Calculated properties

Formula, Case, Method, Remark, "r_max(Al–H), adsorbate-internal bonds [Å]"
AlH3(N(CH3)3) adsorbed on Al/Ir-terminated IrAl(110) precovered with 6.8 Cl per nm², A = 1.02 nm², rev-vdW-DF2, it may split as it lands, 1.94
AlH3F on Al-terminated D0₂₃-ZrAl3(110), -, rev-vdW-DF2, -, 1.86